compound; case; method; remark; result
splitting of surface-bound HfNI2 into surface-bound HfI2 and one nitrogen adatom on the hafnium/nitrogen-terminated (100) face of HfN; -; harmonic transition-state theory on rev-vdW-DF2; this method missed its lab check on barriers; "200 °C forward rate constant, log10(k/s⁻¹) -20.7; 300 °C forward rate constant, log10(k/s⁻¹) -14.9; 400 °C forward rate constant, log10(k/s⁻¹) -10.8; log10 of the reverse rate constant in s⁻¹ at 300 °C, per site at unit coverages 7.5"
dissociation of adsorbed SiCl2CH3 into adsorbed CH3 and SiCl2 on the (110) surface of tetragonal MoSi2, Mo/Si-terminated; -; harmonic transition-state theory on r2SCAN+rVV10//rev-vdW-DF2; the same calculation in rev-vdW-DF2 missed its lab check on barriers; "200 °C forward rate constant, log10(k/s⁻¹) -0.8; 300 °C forward rate constant, log10(k/s⁻¹) 1.6; 400 °C forward rate constant, log10(k/s⁻¹) 3.3; log10 of the reverse rate constant in s⁻¹ at 300 °C, per site at unit coverages 6.2"
elementary reaction Hhfac* → hfac* + H* at the (100) face of rhodium; Hhfac: hexafluoroacetylacetone (enol), hfac: hexafluoroacetylacetonate; harmonic transition-state theory on r2SCAN+rVV10//rev-vdW-DF2; the same calculation in rev-vdW-DF2 missed its lab check on barriers; "200 °C forward rate constant, log10(k/s⁻¹) 5.1; 300 °C forward rate constant, log10(k/s⁻¹) 6.6; 400 °C forward rate constant, log10(k/s⁻¹) 7.7; log10 of the reverse rate constant in s⁻¹ at 300 °C, per site at unit coverages 4.4; reactive sticking coefficient at 300 °C (log10) 0.0"
the reaction AlHCl* → AlH* + Cl* on Al-terminated D023-ZrAl3(110); -; harmonic transition-state theory on optB88-vdW//rev-vdW-DF2; the same calculation in rev-vdW-DF2 missed its lab check on barriers; "200 °C forward rate constant, log10(k/s⁻¹) 10.6; 300 °C forward rate constant, log10(k/s⁻¹) 11.0; 400 °C forward rate constant, log10(k/s⁻¹) 11.3; log10 of the reverse rate constant in s⁻¹ at 300 °C, per site at unit coverages 10.8"